DFT results

[AM05] Zn2CdHg2Se2Te3 (Cm): computed band gap = 0.18 eV
[DFT-PBEsol] La4FeNiO8 (C2/m): computed band gap = 0.00 eV
[WC] Ga4Al2N3P3 (R3): computed band gap = 0.00 eV
[DFT-r2SCAN] ordered InP0.8As0.2 (I-4), (100) slab, 18.7 Å thick: computed band gap = 1.12 eV
[DFT-r2SCAN] RhPdNiAl (F-43m), (110) slab, 4.2 Å thick: computed band gap = 0.00 eV
[DFT-r2SCAN] Mg3TaTi2Os6 (Cmmm): computed band gap = 0.00 eV
[DFT-HSE06] BaPdCuGa (R3m), (11-20) slab, 8.7 Å thick: computed band gap = 0.00 eV
[DFT-HSE06] Rh2NiAl (Fm-3m): computed band gap = 0.00 eV